HSE predicts that monoclinic Cl4MoOTl (C2, No. 5) (+1.5% equibiaxial strain in (100)) has a max. atomic spin moment m_s of 0.863 Bohr magnetons.
GGA-PBEsol predicts that rhombohedral C2MgMnO6 (R-3, No. 148) (-1.5% equibiaxial strain in (10-10), other strain components zero) has a max. atomic spin moment m_s of 4.306 Bohr magnetons, an elastic strain energy of 3.568 meV atom⁻¹ and a direction-averaged in-plane stress σ_ip (positive for tension) of -4.087 GPa.
HSE06+D3(BJ) predicts that monoclinic Br6HOs (C2/m, No. 12) (at p = 4 GPa) has a max. atomic spin moment m_s of 1.905 Bohr magnetons.
BLYP+D3 gives α-O (C2/m) (at 4.5 GPa) a max. atomic spin moment m_s of 1.000 Bohr magnetons.
GGA-PBEsol predicts that tetragonal CuGdOSe (P4/nmm, No. 129) has a max. atomic spin moment m_s of 6.830 Bohr magnetons.
HSE predicts that cubic MnZrF6 (manganese hexafluorozirconate) (Fm-3m, No. 225) (same cell size and shape as MnTiF6) has a max. atomic spin moment m_s of 4.374 Bohr magnetons.
LDA gives rhombohedral CrRbS2 (R3m, No. 160) (+2% equibiaxial strain in (10-10)) a max. atomic spin moment m_s of 2.857 Bohr magnetons, an elastic strain energy of 6.500 meV atom⁻¹ and a direction-averaged in-plane stress σ_ip (positive for tension) of 2.553 GPa.
GGA-PBEsol gives trigonal Mn2O6Zr (P-31m, No. 162) (same cell size and shape as TiMn2O6) a max. atomic spin moment m_s of 2.426 Bohr magnetons.
optPBE-vdW gives orthorhombic O4TiV2 (Imma, No. 74) a max. atomic spin moment m_s of 2.248 Bohr magnetons.
r²SCAN+rVV10 predicts that rhombohedral Ag2Br6Ru (R-3, No. 148) has a max. atomic spin moment m_s of 1.145 Bohr magnetons.
r²SCAN+rVV10 predicts that triclinic F6MnSn (P-1, No. 2) (same cell size and shape as CuSnF6) has a max. atomic spin moment m_s of 4.380 Bohr magnetons.
LDA+SOC predicts that SrReF6 (R-3) has a max. atomic spin moment m_s of 2.274 Bohr magnetons and a highest atom-resolved orbital moment m_L in absolute value of 0.187 Bohr magnetons.
HSE predicts that tetragonal Cu2FeGeSe4 (I-42m, No. 121) has a max. atomic spin moment m_s of 3.505 Bohr magnetons.
LDA predicts that Ca2LaRuO6 (P-1) (on the lattice of Ba2LaRuO6) has a max. atomic spin moment m_s of 1.948 Bohr magnetons.
AM05+U+SOC gives CoPt3O6 (Cmmm) (at 4 GPa) (remark: not the ground state) a max. atomic spin moment m_s of 2.771 Bohr magnetons and a highest atom-resolved orbital moment m_L in absolute value of 0.253 Bohr magnetons.
r²SCAN predicts that tetragonal CaMo2O4 (I4_1/amd, No. 141) (under uniaxial strain of +3.6% in the [100] direction) has a max. atomic spin moment m_s of 1.686 Bohr magnetons, an elastic strain energy of 13.10 meV atom⁻¹ and a uniaxial stress σ (positive in tension) of 9.705 GPa.